First-principles data

| Crystal | Space group | Functional | Ratio of shear modulus times atomic spacing to surface energy by the RPA |
|---|---|---|---|
| Ti-Nb-Ni compound TiNbNi6 | Pmm2 | derived from VASP (r²SCAN), and from the RPA on the lowest face (on RPBE's orbitals, with r²SCAN's relaxation) | 7.7 |